We ran PBEsol on HSE06 geometries on Co incorporated on the Al sublattice in wurtzite AlN in P63mc (charge +1, spin 5/2, about C3v symmetry, nucleus: Co with 4 N at 1.90 Å, part of the defect and with the most spin) (remark: transition-metal guests' couplings missed their lab check; the orbital term is left out, and may be large) and found that its ⁵⁹Co isotropic hyperfine parameter a is -88.0 MHz and its ⁵⁹Co dipolar hyperfine term A_dip (A∥ = A_iso + 2A_dip) is 0.61 MHz. When a Ga atom (bonded to 5 O; to 4 O without the defect; 3.45 Å from the defect) at interstitial H (charge -1; as H on metal; nearest metals Zn at 1.6 Å, Ga at 1.8 Å, Ga at 2.7 Å, Ga at 2.8 Å and Ga at 2.8 Å) in a-GaZnO (Ga:Zn = 5:1) is calculated with HSE06 on r²SCAN geometries (remark: such values missed their lab check; a learned potential made the glass; usually not the lowest form at this charge), the ⁷¹Ga quadrupolar coupling constant C_Q is -8.0 MHz. When an N vacancy with added 2 H near the interface of Si3N4 on the polar faces of GaN (1.4 Å into the GaN from interface 1, the Ga face, (0001), of GaN against Si3N4) is calculated with HSE06 (remark: one site in one model; its depth differs with its charge), the total spin magnetic moment (q = +1) is 0.00 μB. When migration of the Ar interstitial in TiSi2 in Cmcm (on the way Ar takes a site of Si and pushes that atom out) is calculated with r²SCAN+rVV10 on rescaled r²SCAN geometries (remark: not checked against measurements; the lowest interstitial has a host atom off its site, which may take a high barrier to reach; the small cell strains the interstitial, raising its energy; the small cell strains the saddle, raising its energy; one hop wasn't confirmed by a DFT saddle, so a barrier may be higher; a lower path may have been missed; reaching this path from the most stable site may cost more), the migration energy for three-dimensional diffusion excluding zero-point energy is 2.04 eV and the 3D diffusion barrier with r2SCAN zero-point correction is 2.04 eV.